Compound & Theory & Remark & Result \\
\hline
Ge on Se's site in free-standing monolayer 2H-WSe2 & HSE06 hybrid DFT & a lower bound, as the guest's own compounds aren't counted; not checked against measurements & defect formation energy in the neutral charge state, W-rich limit, bulk diamond-cubic Ge as the Ge reservoir 2.38 eV; defect formation energy in the neutral charge state, Se-rich limit, bulk diamond-cubic Ge as the Ge reservoir 3.35 eV \\
Co substitutional at the Se site of freestanding single-layer 2H-MoSe2 & HSE06 hybrid DFT & a hybrid suits the metal reservoir poorly; not checked against measurements & formation energy when neutral (from hcp Co and solid Se) 3.18 eV \\